1. LaMnIn$_{5}$ in P4/mmm, No. 123, (100)-plane biaxial strain: -0.5%: r²SCAN calculated band gap 0.00 eV
2. ZrAg$_{3}$S$_{4}$ in P$\bar{4}$3m, No. 215: r²SCAN atomic volume 28.3 Å³/atom
3. MnAgCu$_{2}$ in R$\bar{3}$m, No. 166, 5 GPa: r²SCAN density of states N(E) averaged over approximately E$_{F}$ ± 0.4 eV 0.322 states/eV per atom, maximum site-projected spin moment 4.043 μ_B
4. CClN in Pmmn, No. 59, 1.5 GPa: r²SCAN+D3(BJ) (remark: doubtful) direction-averaged hole mass m$_{h}$ (harmonic mean) 2.593 m₀